transition-state theory on HSE06//r2SCAN+rVV10 predicts that a single Na adatom on bare GaN(10-10) (remark: the same calculation in r2SCAN+rVV10 missed its lab check on barriers; the prefactor is assumed, and may be tenfold off) has a rate per path of hopping in the easiest direction (25 °C) of 1.1e+10 s⁻¹, a rate per path of hopping in the easiest direction (100 °C) of 4.9e+10 s⁻¹ and a rate per path of hopping in the easiest direction (250 °C) of 2.9e+11 s⁻¹.